r2SCAN-L predicts that P on the S site (site 1 of 4) in tantalum tin sulfide (TaSn₃S₈) (space group P2/m) (substitution level 1/16) has a mean density of states in a window of roughly ±0.4 eV centred on EF of 0.334 states/eV per atom.
DFT-HSE06 gives a neutral Hf antisite on the Cu site in hafnium copper antimonide (Hf₅CuSb₃) (space group P6₃/mcm) (36-atom host supercell) a mean density of states in a window of roughly ±0.4 eV centred on EF of 0.489 states/eV per atom.
HSE12s predicts that yttrium tin telluride (Y₃SnTe₂) (space group C2/m) has a mean density of states in a window of roughly ±0.4 eV centred on EF of 0.296 states/eV per atom.
DFT (LDA) gives a neutral Ba-site vacancy in Ba₂Pd₆SiP (space group R3̄m) (30-atom host supercell) a mean density of states in a window of roughly ±0.4 eV centred on EF of 0.341 states/eV per atom.